1. amorphous oxide of Ga and Zn in the atomic ratio 5:1, O atom (bonded to 3 Ga; 2.46 Å from the defect) at an O vacancy (charge 0; the missing O was bonded to 1 Ga and 2 Zn; nearest metals Ga at 1.5 Å, Zn at 1.6 Å, Zn at 2.5 Å, Ga at 3.2 Å and Ga at 3.5 Å): LAK on r²SCAN geometries (remark: such values missed their lab check; a learned potential made the glass) ¹⁷O NMR quadrupolar coupling parameter C_Q 5.44 MHz
2. amorphous oxide of In and Ga in the atomic ratio 1:2, O atom (bonded to 3 Ga; 3.98 Å from the defect) at interstitial H (charge -1; as a hydroxyl; nearest metals Ga at 2.5 Å, Ga at 2.5 Å, Ga at 2.5 Å, Ga at 2.6 Å and In at 2.8 Å): DFT-r2SCAN (remark: such values missed their lab check; a learned potential made the glass; metals trap two of the electrons, and in HSE06 such forms are almost never as stable as charge +1; includes a lasting rearrangement of the glass) ¹⁷O NMR quadrupolar coupling parameter C_Q 4.81 MHz, asymmetry parameter η of the electric field gradient tensor 0.64
3. low-density a-InGaZnO₄ model with ρ = 5.53 g·cm⁻³, O atom (bonded to 2 In and 2 Ga; 2.81 Å from the defect) at an O vacancy holding two H (charge 0; as two H on metals; the missing O was bonded to 3 In and 1 Ga; nearest metals Ga at 1.9 Å, In at 2.3 Å, In at 2.4 Å, In at 2.8 Å and Zn at 3.3 Å): DFT-r2SCAN (remark: such values missed their lab check; a learned potential made the glass; includes a lasting rearrangement of the glass) ¹⁷O NMR quadrupolar coupling parameter C_Q 3.50 MHz, asymmetry parameter η of the electric field gradient tensor 0.79
4. amorphous oxide of Ga and Zn in the atomic ratio 2:1, O atom (bonded to 3 Ga; 3.51 Å from the defect) at an O vacancy holding one H (charge -1; as H on metal; the missing O was bonded to 2 Ga and 2 Zn; nearest metals Ga at 1.8 Å, Zn at 2.1 Å, Zn at 2.1 Å, Ga at 2.4 Å and Ga at 3.3 Å): HSE06 on r²SCAN geometries (remark: such values missed their lab check; a learned potential made the glass; metals trap two of the electrons; includes a lasting rearrangement of the glass) ¹⁷O NMR quadrupolar coupling parameter C_Q 6.54 MHz
5. amorphous InGaZnO_x (In/Ga/Zn molar ratio 2/1/2), O atom (bonded to 3 In; 2.92 Å from the defect) at an O vacancy holding one H (charge -1; as H on metal; the missing O was bonded to 3 In and 1 Ga; nearest metals Ga at 1.8 Å, In at 2.2 Å, In at 2.4 Å, In at 2.5 Å and Ga at 3.4 Å): LAK on r²SCAN geometries (remark: such values missed their lab check; a learned potential made the glass; it may ionize in a larger cell; metals trap two of the electrons, and in HSE06 such forms are almost never as stable as charge +1) ¹⁷O NMR quadrupolar coupling parameter C_Q 5.44 MHz
6. amorphous In-Ga oxide (In:Ga = 2:1), O atom (bonded to 3 In and 1 Ga; 3.85 Å from the defect) at an O vacancy holding two H (charge +2; as one H on metal and a hydroxyl; the missing O was bonded to 4 In; nearest metals In at 2.1 Å, In at 2.2 Å, In at 2.5 Å, In at 2.6 Å and Ga at 3.6 Å): LAK on r²SCAN geometries (remark: such values missed their lab check; a learned potential made the glass) ¹⁷O NMR quadrupolar coupling parameter C_Q -2.92 MHz
7. amorphous InGaZnO_x (In/Ga/Zn molar ratio 4/1/1), O atom (bonded to 2 In, 1 Ga and 1 Zn at 1.87 to 2.15 Å), defect-free, quenched sample 5: LAK on r²SCAN geometries (remark: such values missed their lab check; a learned potential made the glass) ¹⁷O NMR quadrupolar coupling parameter C_Q 3.11 MHz
8. amorphous oxide of Ga and Zn in the atomic ratio 1:1, O atom (neighbours Ga at 1.79 Å (which has 4 O), Zn at 1.92 Å (4 O), Zn at 2.05 Å (5 O); 2.67 Å from the defect) at interstitial H (charge -1; as H on metal; nearest metals Ga at 1.6 Å, Zn at 1.7 Å, Zn at 2.7 Å, Ga at 2.7 Å and Ga at 3.2 Å): DFT-r2SCAN (remark: such values missed their lab check; a learned potential made the glass; usually not the lowest form at this charge; includes a lasting rearrangement of the glass; the sign means little, as η is near 1) ¹⁷O NMR quadrupolar coupling parameter C_Q -3.94 MHz, asymmetry parameter η of the electric field gradient tensor 0.93